Task: estimate the r2SCAN shifted to the HSE06 gap result for Li2AgHgF6 (P1).
Answer: principal refractive index at 589 nm (60° from a) 1.58, RI at 589 nm (vibration direction 32° from b) 1.78 and n(589 nm) at 29° from c 1.79

Task: estimate the r2SCAN+rVV10 shifted to the HSE06 gap result for K2USb2Se6 (C2/m).
Answer: refractive index at 589 nm normal to the ab plane 2.52, RI at 589 nm (vibration direction 13° from b) 3.05 and principal refractive index at 589 nm (13° from a) 3.11

Task: estimate the r2SCAN shifted to the HSE06 gap result for Na5CoH8 (Cmmm).
Answer: index of refraction for a-polarized light (589 nm) 1.64, n (E ∥ b, λ = 589 nm) 1.62 and RI at 589 nm (along c) 1.64

Task: estimate the r2SCAN+rVV10 shifted to the HSE06 gap result for C24H22K2O12P4 (P-1).
Answer: RI at 589 nm (vibration direction 4° from b) 1.65, principal refractive index at 589 nm (19° from a) 1.80 and n(589 nm) at 24° from c 2.11